Q: What does PBEsol ΔSCF on r²SCAN+rVV10 geometries give for a surface O atom (bonded to H and 3 Hf; donating an H bond to Cl; 2.5 Å below the adsorbate-free surface's top heavy atom) beside intact adsorbed SiMeCl3 on a-HfO$_{2}$ with OH coverage of 6.7 nm⁻² (0.84 nm⁻² coverage) (remark: its lab check passed, but had no case like this; one small patch, and a learned potential made the glass; at best metastable, as a reacted form is lower; a bond of the surface opens)?
A: The core-level O 1s binding energy (from the vacuum level of the adsorbate-free surface, calibrated to one measured line) is 536.71 eV and the core-level O 1s binding-energy shift (relative to the substrate's own line) is 2.19 eV.

Q: What does DD-r²SCAN give for Au on Zn's site in zinc-blende ZnS (space group F-43m) (net spin 2 μB at charge +1 and 1 μB at charge 0)?
A: The transition level above valence band (+1/0) is 0.45 eV and the transition level below conduction band (+1/0) is 3.49 eV.

Task: estimate the LAK with a full core hole on r²SCAN geometries result for an O atom (neighbours Ga at 2.11 Å (which has 5 O), In at 2.18 Å (6 O), In at 2.18 Å (6 O), In at 2.31 Å (5 O)) in indium gallium oxide (amorphous, 1 In per 2 Ga) (quenched, defect-free, sample ID 2, 1 eV broadening applied, energy calibrant: measured ZnO peak) (remark: not checked against measurements; a learned potential made the glass).
Answer: peak cross-section of the O K-edge absorption (1st of 3 peaks) 0.87 Mb, peak cross-section of the O K-edge absorption (2nd of 3 peaks) 0.83 Mb and peak cross-section of the O K-edge absorption (3rd of 3 peaks) 0.30 Mb

Task: estimate the GGA-PBEsol result for the band of the C-C stretch of CH2 bonded to C and Si (mixed with the C-C stretch of CH3 bonded to C; one mode per cell) at the reacting site after the step O-H* + Si(nPr)(OMe)3 → O-Si(nPr)(OMe)2* + MeOH on OH-terminated α-cristobalite SiO$_{2}$(101) with 4.9 single Si-OH groups per nm² (1.6 nm² surface cell) (remark: such values missed their lab check in r2SCAN+rVV10; the product may have lower forms).
Answer: harmonic wavenumber 881 cm-1

Q: What does scalar-relativistic r²SCAN give for an isolated neutral Tc–Re atom pair (lowest state found, φ defined by V(r) = (Z_1Z_2e²/4πε_0r)φ(r)) (remark: not checked against measurements; r2SCAN's free Tc atom has a configuration that isn't the lowest in CCSD(T); lacks spin-orbit coupling, which matters here)?
A: The screening function (1.1 Å apart) is 0.00313, the screening function (1.2 Å apart) is 0.00201, the screening function (1.3 Å apart) is 0.00124, the screening function (1.4 Å apart) is 0.000719, the screening function (1.5 Å apart) is 0.000373 and the screening function (1.6 Å apart) is 0.000149.

Q: What does r²SCAN ΔSCF on HSE06 geometries give for a C atom (bonded to 4 Si at 1.78 to 1.87 Å; 2.7 Å from the defect's centre; 1.6 Å into the 4H-SiC from the interface at the Si face (0001) of 4H-SiC) at interstitial H (charge +1; 1.1 Å into the amorphous SiO2 from the interface at the Si face (0001) of 4H-SiC) in a stack of N-incorporated SiO$_{2}$ on the polar surfaces of 4H-SiC (remark: atoms' shifts narrowly missed their lab check; one small model of the interface)?
A: The core-level C 1s binding-energy shift (relative to the mean line inside the 4H-SiC without the defect) is 0.29 eV.

Q: What does HSE06 ΔSCF on r²SCAN+rVV10 geometries give for a C atom (bonded to H and 2 C; 3.0 Å above the adsorbate-free surface's top heavy atom) of adsorbed Pt(MeCp)Me3 (with a ligand detached from its metal) on clean AlN(10$\bar{1}$0) slab (1.08 nm⁻² coverage) (remark: not checked against measurements; partly dissociated, with a bond stretched by over 18%)?
A: The core-level C 1s binding-energy shift (relative to C bonded to H, 2 C and Pt in gaseous Pt(MeCp)Me3, 1.41, 1.43 and 2.33 Å from its heavy neighbours) is -1.05 eV.

Q: What does r2SCAN meta-GGA give for an O atom (bonded to 2 In and 1 Ga; 2.43 Å from the defect) at an O vacancy with one H 2.4 Å away (charge -1; as H on metal; the missing O was bonded to 1 In and 2 Ga; the metals nearest to the vacant site are Ga at 1.3 Å, In at 1.9 Å, Ga at 2.2 Å, Ga at 3.6 Å and In at 3.6 Å) in indium gallium oxide (amorphous, 1 In per 1 Ga) (remark: not checked against measurements; a learned potential made the glass; metals trap two of the electrons, and in HSE06 such forms are almost never as stable as charge +1; without the cell's charged background, about 0.2 eV higher per unit of positive charge; with the core hole its sign may differ)?
A: The initial-state O 1s binding-energy shift (relative to its element's mean in the defect-free film) is -0.11 eV and the initial-state O 1s binding-energy shift (relative to the same atom without the defect) is -0.24 eV.

Task: estimate the RPBE on r²SCAN+rVV10 geometries result for a shorted metal-ferroelectric-metal structure of Pca2_1 ZrO$_{2}$(001) with W(110) as top and bottom electrodes (8 cation planes thick, bcc W strained to fit the film, abrupt single-domain model, polarization counted from cubic fluorite, with 1 O removed for each outermost cation at its top interface, polarized away from the top interface) (remark: not checked against measurements; includes any change in the interface's reconstruction).
Answer: energy change from the stoichiometric interface (relative to O2 at 0 K, uncorrected) 3.61 eV per O removed

Task: estimate the r2SCAN meta-GGA result for an O atom (bonded to 4 In; 2.35 Å from the defect) at interstitial H (charge -1; as a hydroxyl; nearest metals In at 2.4 Å, In at 2.5 Å, In at 2.7 Å, In at 2.9 Å and Ga at 3.2 Å) in amorphous In-Ga-Zn oxide (In:Ga:Zn = 10:1:1) (remark: not checked against measurements; a learned potential made the glass; it may ionize in a larger cell; metals trap two of the electrons, and in HSE06 such forms are almost never as stable as charge +1; includes a lasting rearrangement of the glass; without the cell's charged background, about 0.2 eV higher per unit of positive charge; with the core hole its sign may differ).
Answer: initial-state O 1s binding-energy shift (relative to its element's mean in the defect-free film) 0.21 eV and initial-state O 1s binding-energy shift (relative to the same atom without the defect) -0.41 eV

Task: estimate the collision-limit rate theory on PW6B95-D3(BJ)//ωB97X-D3(BJ) result for the gas-phase abstraction SiH3N(CH3)2 + Br → SiH2N(CH3)2 + HBr (remark: no saddle was found, and the real rate may be far lower).
Answer: log10 of an upper bound on the rate constant in cm³ molecule⁻¹ s⁻¹ (100 °C, high-pressure limit) -9.5, log10 of an upper bound on the rate constant in cm³ molecule⁻¹ s⁻¹ (200 °C, high-pressure limit) -9.4, log10 of an upper bound on the rate constant in cm³ molecule⁻¹ s⁻¹ (300 °C, high-pressure limit) -9.4 and log10 of an upper bound on the rate constant in cm³ molecule⁻¹ s⁻¹ (400 °C, high-pressure limit) -9.4

Task: estimate the optB88-vdW on rev-vdW-DF2 geometries result for an ordered monolayer of the phosphonic acid C2H7O3P (R-PO(OH)2 → RPO3H* + ½ H2, R = ethyl) on clean Pt(111) single-crystal surface (Γ = 5 molecules nm⁻², 1/cell) (remark: not checked against measurements; includes a rearrangement of the surface).
Answer: reaction energy per molecule (from the uncoated surface and the gas, negative if favourable) -1.11 eV

Task: estimate the r2SCAN meta-GGA result for gallium incorporated on the aluminum sublattice paired with carbon incorporated on the oxygen sublattice in alpha-Al$_{2}$O$_{3}$ (space group No. 167) (ground-state structure at each charge state q) (remark: not checked against measurements).
Answer: transition level above valence band (0/-1) 2.72 eV, pressure coefficient of the transition level's height above the valence band (0/-1) 9 meV/GPa and pressure coefficient of the transition level's depth below the conduction band (0/-1) 41 meV/GPa

Q: What does HSE06 + transition-state theory with a kT/h prefactor give for a regular silicon-silicon bond near the interface of SiO$_{2}$ with (001) silicon (structural model 3) (1.6 Å into the Si from interface 1, total charge 0, reaction: Si-Si + HCl → Si-Cl + H-Si) (remark: one path at one site in one model; more than one step, with one saddle converged; not checked against measurements)?
A: The log10 of the zero-point-corrected forward rate per second (at 125 °C) is -5.0, the log10 of the zero-point-corrected forward rate per second (at 400 °C) is 2.6, the log10 of the zero-point-corrected reverse rate per second (at 125 °C) is 1.4 and the log10 of the zero-point-corrected reverse rate per second (at 400 °C) is 6.3.

Q: What does r²SCAN+rVV10 give for the etch step NF3(g) → F (on 1 C) + NF2 (near the surface, with no covalent bond to it) (NF3 breaking its N-F bond) on bare diamond(100)(2×1) in the symmetric-dimer configuration (cell area 1.01 nm²) (remark: not checked against measurements; r2SCAN+rVV10's magnetism here may be an artefact)?
A: The activation barrier (from the adsorbed state) is 0.32 eV, the transition-state energy (relative to the separated reactants) is 0.12 eV and the overall barrier (largest rise from any state to a later one) is 0.32 eV.

Q: What does DD-PBE0 on HSE06 geometries give for yttrium incorporated on the zirconium sublattice paired with hafnium incorporated on the zirconium sublattice in monoclinic ZrO$_{2}$ (charge +1, spin 1, about C1 symmetry, nucleus: O with 2 Zr at 2.18 to 2.20 Å and 1 Y at 2.37 Å, with the most spin)?
A: The isotropic ¹⁷O hyperfine coupling a is -19.8 MHz, the axial ¹⁷O hyperfine coupling b (A∥ = a + 2b) is -59.3 MHz, the quadrupole coupling eQVzz/h of ¹⁷O is -14.2 MHz and the net spin on the atom (in its Voronoi cell) is 0.799 electrons.